{"compound": "BiBr₆Sb", "space_group": "#5", "method": "PBE+D3(BJ)", "electron effective mass m* [mₑ]": 0.61}
{"compound": "Ca₂GeN₄Ti", "space_group": "#82", "method": "LDA", "electron effective mass m* [mₑ]": 1.05}
{"compound": "GeO₈Si₃", "space_group": "#143", "method": "PBE", "electron effective mass m* [mₑ]": 0.64}
{"compound": "MoO₆W", "space_group": "#6", "method": "LDA", "remark": "doubtful", "electron effective mass m* [mₑ]": 0.70}
{"compound": "BiNbS₂Se₂", "space_group": "#6", "method": "r2SCAN+rVV10", "remark": "doubtful: the gap is so narrow that the bands may be inverted", "electron effective mass m* [mₑ]": 0.42}
{"compound": "Sn2PtSSe5", "space_group": "Cm", "system": "sheet, 2 layers", "method": "PBE", "remark": "doubtful", "electron effective mass m* [mₑ]": 0.68}
{"compound": "HfO₄S₂Sr₂Zr", "space_group": "#87", "method": "BLYP", "electron effective mass m* [mₑ]": 0.58}
{"compound": "alpha-quartz O₂Si", "method": "MS2", "electron effective mass m* [mₑ]": 0.49, "experimental value": "O2Si (amorphous): electron mass 0.5 m_e (film, tunnelling effective mass, thermally grown thin oxide, Fowler-Nordheim tunnelling)"}